Computed values

## zincblende gallium(III) arsenide, V_Ga-Se_As associate, charge 0, spin 1, about Cs symmetry, nucleus: As with 3 Ga at 2.44 to 2.46 Å, with the most spin, mean of 2 alike
r2SCAN on HSE06 geometries results
remark: the ground state is unsure; the isotropic part lacks core polarization; in a test radical the isotropic part was over 25% off the all-electron value
A_iso(⁷⁵As): 166 MHz
⁷⁵As anisotropic HFCC (A∥ − A_iso)/2: 66.7 MHz